DFT results

Crystal, Case, Functional, Remark, Result
hydroxylated (101) face of α-cristobalite (SiO2) bearing 4.9 Q³ silanols per nm², "etch step (*O)3Si(CF3) + H2O(g) → (*O)2Si(CF3)(OH) + *OH (H2O breaking the Si-O back bond), 1.63 nm² cell", HSE06-D3(BJ)//r²SCAN+rVV10 with a CCSD(T) cluster correction, not checked against measurements, pre-reaction adsorption energy (negative = favorable) -0.52 eV; product energy minus the sum of the isolated reactant energies 0.10 eV
"Si(100)-(2×1), with one Br on each dimer atom", "etch step (*Si)2SiBr2 + HBr(g) → (*Si)SiBr3 + *SiH (HBr breaking the Si-Si back bond; once the site has reacted with 1 Br2), 1.18 nm² cell", rev-vdW-DF2//r²SCAN+rVV10, not checked against measurements; includes the strain of a crowded layer; one ligand starts as a bridge to another atom, "pre-reaction adsorption energy, negative for a bound state -0.22 eV"